Calculated properties

crystal  symmetry  method  transport spin polarization P<sub>t</sub> [%]
Ba2Zn2Ga2Cr7Sn2O22  P-3m1  r2SCAN+U  100
Br<sub>2</sub>C<sub>2</sub>CeY  Cm  r2SCAN+rVV10  -72
LaMn<sub>2</sub>O<sub>7</sub>Sr<sub>2</sub>  I4mm  r2SCAN+U  100
As<sub>2</sub>LiPu  Pm  DFT-r2SCAN  1